Computed values

bare NiAl(110), ordered monolayer of the phosphonic acid C12H27O3P (R-PO(OH)2 → RPO3* + H2, R = dodecyl), 4.33 molecules per nm², 1 per cell by rev-vdW-DF2 (remark: this kind of calculation missed its lab check; such changes were mostly too negative) => ΔWF upon coating -2.05 eV
reaction ScCl3* + Si* → ScCl2* + SiCl* on Sc/Si-terminated ScSi(010) (axes c < a < b) by harmonic transition-state theory on RPBE//rev-vdW-DF2 (remark: close to its periodic image, so may depend on the cell's size) => 200 °C forward rate constant per site at unit coverages, log10(k/s⁻¹) -15.6, 300 °C forward rate constant per site at unit coverages, log10(k/s⁻¹) -10.6, 400 °C forward rate constant per site at unit coverages, log10(k/s⁻¹) -7.1
polar orthorhombic (Pca21) Hf0.75Zr0.25O2 with Ti on 6.25% of the cation sites, stress-free, one quasi-random Hf23Zr7Ti2O64 cell by DFT (LDA) (remark: not checked against measurements) => calculated electronic band gap (counting any defect levels) 3.02 eV
second transition state of Si-O bond rupture in the wet etching of SiO2 by aqueous HF2⁻ (cluster model Si(OH)2F-OSi(OH)3), 4 further explicit waters, etchant at 1 mol/L, associative path; at this point: Si-O breaks and H transfer by B3LYP-D4/C-PCM (remark: the vibrations don't confirm a saddle) => Si–O(leaving group) distance 2.701 Å, magnitude of the imaginary frequency ν‡ 28 1/cm